{"formula": "a Si vacancy with added H near the interface of nitrided SiO2 on 4H-SiC(11-20)", "case": "2.2 Å into the 4H-SiC from interface 1", "xc": "DFT (r2SCAN)", "remark": "one site in one model; a metastable level in HSE06; the passivant doesn't stay bonded at the defect; the defect moves or rebonds away from this site; includes a wider rearrangement of the stack; its depth differs with its charge; the same calculation in HSE06 missed its lab check", "transition level above valence band of 4H-SiC (+2/+1) [eV]": 0.88}